When the (11-20) trigonal magnesium cadmium oxide MgCd2O3 surface [P3m1, No. 156] (thickness t = 5.1 Å) is calculated with HSE06@PBE, the computed band gap is 2.54 eV.